Formula  Theory  Mass per unit volume [g/cc]  E_coh [eV atom⁻¹]
K2NiF4-type Ba2ZrS4  r2SCAN  4.18  5.31